DFT results

| formula | symmetry | case | method | remark | result |
|---|---|---|---|---|---|
| NbW3S3Se5 | Cm | V_W^0 (site 1 of 3), 24-atom host supercell | r2SCAN+rVV10 | doubtful: the cell, or its vacuum, may be too small for this result | density of electronic states g(E) within roughly 0.4 eV on either side of the Fermi level 0.377 states/eV per atom |
| Ca2AgCu3P4 | P-4m2 | - | DFT-LDA | - | density of electronic states g(E) within roughly 0.4 eV on either side of the Fermi level 0.322 states/eV per atom |
| TiTa3Nb2C3 | P3m1 | V_Ta^0 (site 1 of 3), 36-atom host supercell | r2SCAN meta-GGA | - | density of electronic states g(E) within roughly 0.4 eV on either side of the Fermi level 0.534 states/eV per atom |
| W4CoCuAl10 | P4/mmm | - | PBEsol+SOC | - | density of electronic states g(E) within roughly 0.4 eV on either side of the Fermi level 0.365 states/eV per atom; largest local magnetic moment (spin contribution) 1.225 μB; largest magnitude of the atomic orbital moment μ_L 0.060 μB |
| Mg3Y3PdCuAl | P3 | - | r2SCAN+D3(BJ)-ATM | - | density of electronic states g(E) within roughly 0.4 eV on either side of the Fermi level 0.690 states/eV per atom |
| RhPd3As8 | R-3 | Pt_Pd, on 1 of 6 sublattice sites | HSE06 hybrid DFT | - | density of electronic states g(E) within roughly 0.4 eV on either side of the Fermi level 0.252 states/eV per atom |
| 6R-tantalum diselenide | - | Pb_Ta (site 2 of 2), on 1 of 8 sublattice sites | r2SCAN meta-GGA | - | density of electronic states g(E) within roughly 0.4 eV on either side of the Fermi level 0.472 states/eV per atom |
| Y2Cr2CSi2 | C2/m | Ge_Si, on 1 of 8 sublattice sites | DFT (PBEsol) | - | density of electronic states g(E) within roughly 0.4 eV on either side of the Fermi level 0.492 states/eV per atom |
| Mg3AlB8 | P6/mmm | Mg_Al^0, 48-atom host supercell | MS2 | - | density of electronic states g(E) within roughly 0.4 eV on either side of the Fermi level 0.174 states/eV per atom |
| CaNi5In | C2/m | - | DFT (PBEsol) | - | density of electronic states g(E) within roughly 0.4 eV on either side of the Fermi level 1.062 states/eV per atom; near-E_F spin polarization -20.72 %; largest local magnetic moment (spin contribution) 0.347 μB |
| Ca2TaIr4Ga3 | C222 | - | DFT (PBEsol) | doubtful: it relaxed to a cell whose proportions differ from the given one's by over 8% | density of electronic states g(E) within roughly 0.4 eV on either side of the Fermi level 0.496 states/eV per atom |
| ScPd2Ni | P4/mmm | Cu_Ni, 12.5% Cu-doped | HSE12s | - | density of electronic states g(E) within roughly 0.4 eV on either side of the Fermi level 0.245 states/eV per atom; near-E_F spin polarization -29.25 %; largest local magnetic moment (spin contribution) 1.250 μB |